DFT results

## tetragonal Na₄USe₅ in #87
r2SCAN shifted to the HSE06 gap + spin-orbit coupling results
long-wavelength index of refraction: 2.64
optical permittivity ε_opt: 6.95
refractive index at 589 nm: 2.73
long-wavelength Δn: 0.117
birefringence (λ = 589 nm): 1.279
direct absorption onset at α = 1 μm⁻¹: 1.48 eV

## tetragonal Pd₂Cu in #139
r2SCAN meta-GGA results
elastic modulus c11: 270 GPa
elastic modulus c12: 112 GPa
elastic modulus c13: 160 GPa
elastic modulus c33: 202 GPa
elastic modulus c44: 88.9 GPa
elastic modulus c66: 32.4 GPa

## Zr2CuAl5 in Pbam
r2SCAN meta-GGA results
DOS at the Fermi level: 0.26 per eV per atom

## Y2RuCu in P4/mmm
r2SCAN meta-GGA results
remark: metallic, and in good metals electrons carry most of the heat
K/μ: 2.32
longitudinal speed of sound: 4.50 km/s
transverse sound velocity: 2.36 km/s
mean acoustic wave velocity: 2.63 km/s
Debye temperature: 288 K
minimum lattice thermal conductivity: 0.69 W m⁻¹ K⁻¹

## orthorhombic YAgPuS₄ in #74
r2SCAN+rVV10 results
E above hull: 50 meV atom⁻¹
E_coh: 4.99 eV atom⁻¹
crystallographic density Dx: 5.40 g/cm3
DFT+SOC formation energy: -1.647 eV atom⁻¹

## rhombohedral AuSn₂Se in #166
r2SCAN+rVV10 results
PDOS(EF) of gold 5d orbitals per eV per atom of Au: 0.064
PDOS(EF) of tin 5s orbitals per eV per atom of Sn: 0.091
PDOS(EF) of tin 5p orbitals per eV per atom of Sn: 0.50
PDOS(EF) of selenium 4p orbitals per eV per atom of Se: 0.26

## trigonal Y₂IrPd₃In₂ in #156
r2SCAN meta-GGA results
elastic modulus c11: 177 GPa
elastic modulus c12: 103 GPa
elastic modulus c13: 84.8 GPa
elastic modulus c33: 155 GPa
elastic modulus c44: 35.8 GPa
elastic modulus c14: -0.6 GPa

## cubic CuAu₇ in #225
r2SCAN meta-GGA results
average Cu Bader charge: 0.41 e
average Au Bader charge: -0.06 e